DFT results

Si-doped tetragonal Hf0.5Zr0.5O2 (P42/nmc) with 6.25% of the cation sites substituted, -3% biaxial strain relative to the polar phase's (111) plane, lowest-energy orientation for this phase, one Hf15Zr15Si2O64 SQS cell
functional: r2SCAN+rVV10
remark: the tetragonal cell is distorted, and is tetragonal only on average
effective coordination number of O: 3.0
mean bond length around O: 2.068 angstrom

CoSi2 (space group Fm-3m), free-standing 1.01 nm diameter [110] nanowire, 24 atoms per repeat, as Co8Si16
functional: RPBE on rescaled r2SCAN geometries
remark: this method missed its lab check on elements' work functions; run without spin, though it may be magnetic
work function Φ: 4.60 eV

gas-phase reaction [ScPh3]2 → 2 ScPh3
functional: PBE0-D3(BJ)
remark: not checked against measurements
ΔH_diss(298 K): 270.8 kJ mol⁻¹
reaction entropy at 298 K and 1 bar: 220 J/(mol K)

Se-site H in free-standing 1T-HfSe2 single layer
functional: DFT-HSE06
remark: a carrier spreads over the cell; such sites, shapes and spins missed their lab check
net magnetic moment from spin at q = 0: 1 μ_B
d_NN(H–Hf), q = 0: 2.31 angstrom
net Bader charge of H in the 0 charge state: -0.67 e

TiCl4 adsorbed on the Ru(0001)(2×2)-O surface with O in hcp hollows at 1/4 ML, molecular adsorption, coverage 0.99 nm⁻²
functional: r2SCAN+rVV10
remark: not checked against measurements; partly dissociated, with a bond stretched by over 18%; at best metastable, as a reacted form is lower in r2SCAN+rVV10; a bond of the surface opens
adsorption energy E_ads (negative = exothermic): -2.87 eV

substitutional S atom in the top layer of Pt(111), optimized geometry has S off its nominal site
functional: RPBE on rescaled rev-vdW-DF2 geometries
remark: the same calculation in rev-vdW-DF2 missed its lab check on pure metals; metastable, as the impurity lies lower away from the site
formation energy of substitutional S on the Pt site relative to H2S(g) − H2(g) and Pt(s): -0.12 eV
segregation energy E_seg with respect to the same type of site at a depth of 4.6 Å (negative if this site is favoured): -1.40 eV

a-InGaZnO (In:Ga:Zn = 1:3:2), Zn atom (neighbours O at 1.92, 1.95, 1.98 and 1.99 Å; nearest metal Ga at 2.86 Å; 4.09 Å from the defect) at an O vacancy holding one H (charge 0; as H on metal; the missing O was bonded to 3 Ga; nearest metals Ga at 1.7 Å, Ga at 2.0 Å, Ga at 2.1 Å, Ga at 3.4 Å and Ga at 3.6 Å)
functional: HSE06 on r2SCAN geometries
remark: a learned potential made the glass; this form is never the stable one in HSE06
s-orbital spin population in the atom's PAW sphere: 0.003 electrons
p component of the local spin magnetization in the PAW sphere: 0.003 electrons
local d spin magnetization in the PAW sphere: 0.001 electrons

amorphous InGaZnO4 of low density (4.75 g/cm³), Zn atom (bonded to 4 O; 3.06 Å from the defect) at an O vacancy holding one H (charge -1; as H on metal; the missing O was bonded to 1 In, 1 Ga and 1 Zn; nearest metals In at 1.7 Å, Zn at 1.8 Å, Ga at 2.3 Å, In at 3.7 Å and In at 4.2 Å)
functional: DFT-r2SCAN
remark: not checked against measurements; a learned potential made the glass; metals trap two of the electrons, and in HSE06 such forms are almost never as stable as charge +1; without the cell's charged background, about 0.2 eV higher per unit of positive charge; with the core hole its sign may differ
initial-state Zn 1s core-level binding energy shift relative to the Zn average in the defect-free film: -0.33 eV
initial-state zinc 1s core-electron binding energy minus that of the same atom without the defect: 0.17 eV

Si–Si bond-breaking reaction between HF2⁻ and Si(GeH3)2(OH)-SiH3, a cluster model for SiGe, in water, 1 M etchant, 3 more waters treated explicitly, associative channel
functional: PBE0-D3(BJ)/SMD//B3LYP-D4
remark: this method missed its lab check; the change with temperature is unreliable
log10 k (Eyring, per bond, k in s⁻¹, 80 °C, 1 M etchant): -0.7

3-atom aluminum nucleus on the clean GaN(10-10) surface, without surface reaction
functional: r2SCAN+rVV10
remark: this method missed its lab check; the program warned about an electronic state
energy of the heaped or upright form less the flat-lying form: 1.17 eV

diffusion of the Ru self-interstitial in bulk CsCl-type RuAl
functional: RPBE
remark: not checked against measurements
diffusion barrier: 0.06 eV

Si–N bond cleavage by H3PO4 together with H3O⁺ in the silicon nitride cluster model Si(NHSiH3)3-NH2 in aqueous solution, extra explicit H2O: 3, etchant: 1 mol/L, preassociated, mechanism: associative
functional: ωB97M-V/SMD//B3LYP-D4
remark: this method missed its lab check
electronic energy of the product complex relative to the isolated reactants: -160.4 kJ mol⁻¹

gas-phase ion-pair formation e⁻ + SiMe2(nPr) → SiMe(nPr)⁺ + CH3⁻ + e⁻
functional: PBE0-D3(BJ)//ωB97X-D3(BJ)
remark: not checked against measurements
reaction threshold energy from thermochemistry at 0 K: 10.12 eV

dissociation of surface-bound cyclo[CH2CH2CH2CH2CH2] into cyclo[CH2CH2CH2CH2CH]* and H* on Mo3Si(110) terminated by Si
functional: harmonic transition-state theory on RPBE//rev-vdW-DF2
remark: the barrier may be too low, as DFT didn't follow the whole path
base-10 logarithm of the per-site reverse rate constant in s⁻¹ at 300 °C and unit coverages: 6.3
log10 of the reactive uptake coefficient per gas-surface collision at T = 300 °C: -17.4

dissociative ionization of gaseous CuClBr into CuCl + Br⁺ + 2 e⁻ by electron impact
functional: B2GP-PLYP-D3(BJ)//ωB97X-D3(BJ)
remark: not checked against measurements; the double hybrid and the other functionals disagree
reaction threshold energy from thermochemistry at 0 K: 13.03 eV

OH-terminated SiO2(101) (α-cristobalite, single silanols, 4.9 OH nm⁻²), etch step (*O)3SiF + H2O(g) + H2O(g) → (*O)2SiF(OH) + *OH + H2O(g) (H2O breaking the Si-O back bond, with a second H2O as the proton's relay), 1.63 nm² slab model
functional: r2SCAN+rVV10
vacuum-aligned HOMO level of the starting slab: -8.21 eV
pre-reaction lowest unoccupied energy level of the slab with respect to vacuum: -1.53 eV
change Δp in the outward component of the cell's electric dipole moment from the starting surface to the activated complex: 0.27 e Å

reaction in water of the HF2⁻ anion with the silicon nitride model compound SiF3-NHSiH3 to break the Si–N bond, 1 M etchant, 3 more waters treated explicitly, associative channel
functional: PBE0-D3(BJ)/SMD//B3LYP-D4
remark: this method missed its lab check
Gibbs free energy of the reactant complex relative to the separated reactants at 25 °C: 22.6 kJ mol⁻¹
ΔG of the first intermediate (adduct) vs. separated reactants at 25 °C: -16.5 kJ mol⁻¹
Gibbs free energy of the second intermediate (adduct) relative to the separated reactants at 25 °C: -3.3 kJ mol⁻¹
relative Gibbs energy of the third transition state (Si-O bond formation, 25 °C, separated reactants = 0): 4.2 kJ mol⁻¹
Gibbs energy ΔG at 25 °C of the third intermediate (an adduct) referenced to infinitely separated reactants: -43.6 kJ mol⁻¹
TS4 free energy referenced to the infinitely separated reactants (Si–N bond rupture and H transfer, 25 °C): -20.3 kJ mol⁻¹

amorphous HfO2 with 6.7 OH/nm², reaction O-H* + HfCp(NMe2)3 → O-Hf(C5H5)(NMe2)2* + HNMe2 (HfCp(NMe2)3 = (cyclopentadienyl)tris(dimethylamido)hafnium) at a full inhibitor layer of hexafluoroacetylacetone (enol) (bound by Hhfac + OH* → C5HO2F6* + H2O; 2.5 per nm²), slab cell with a surface area of 1.19 nm²
functional: optB88-vdW//r2SCAN+rVV10
remark: not checked against measurements; from a constrained structure, not a true saddle; one patch of a glass that a learned potential made
ΔE_TS (vs. separated reactants): 3.84 eV
barrier height measured from the adsorbed state: 4.83 eV
transition-state energy difference between the inhibited and uninhibited surfaces (inhibited − uninhibited, each at its best site): 5.58 eV

a-InGaZnO (In:Ga:Zn = 2:1:1), In atom (bonded to 4 O at 2.01 to 2.19 Å), melt-quench model no. 7, without defects
functional: r2SCAN with semicore states
remark: such values missed their lab check, which had only other elements; a learned potential made the glass
C_Q(¹¹⁵In): 375 MHz

4H-SiC (space group P63mc), Mo on Si's site, on the quasi-cubic site of Si, net spin 1 μB at charge +1 and 2 μB at charge 0
functional: DFT-r2SCAN
remark: this method missed its lab check
donor level (+/0) above E_v: 0.88 eV
donor level (+/0) below E_c: 1.73 eV

gas-phase ion-pair formation e⁻ + Al(tBu)2 → Al(tBu)⁺ + tBu⁻ + e⁻
functional: CCSD(T)//ωB97X-D3(BJ)
remark: not checked against measurements
reaction threshold energy from thermochemistry at 0 K: 8.49 eV

gaseous Mo(CO)(CNMe), name: carbonyl(methyl isocyanide)molybdenum
functional: ωB97X-D3(BJ)
remark: a ground state's spin is unsure
distance from the Mo centre to the nearest ligand C atom: 1.875 angstrom
maximum Mo–C distance (central atom to ligand): 1.944 angstrom
angle subtended at Mo by two C atoms: 78 deg

a-InGaZnO (In:Ga:Zn = 3:2:1), Zn atom (bonded to 4 O; 3.75 Å from the defect) at an O vacancy holding one H (charge +1; as H on metal; the missing O was bonded to 3 In and 1 Ga; nearest metals Ga at 2.1 Å, In at 2.2 Å, In at 2.3 Å, In at 2.6 Å and Zn at 3.6 Å)
functional: DFT-r2SCAN
remark: not checked against measurements; a learned potential made the glass; without the cell's charged background, about 0.2 eV higher per unit of positive charge; with the core hole its sign may differ
initial-state Zn 1s core-level binding energy shift relative to the Zn average in the defect-free film: 0.59 eV
initial-state zinc 1s core-electron binding energy minus that of the same atom without the defect: 0.08 eV

gaseous MoOI4
functional: PBE0-D3(BJ)
shortest bond length from the central Mo to a ligand I atom: 2.630 angstrom
longest Mo–I coordination bond length at the Mo centre: 2.752 angstrom
molybdenum-oxygen bond length (central atom to ligand atom): 1.632 angstrom
net atomic charge of the central Mo (IAO analysis): 0.99 e
Bader charge of the central Mo atom: 1.74 e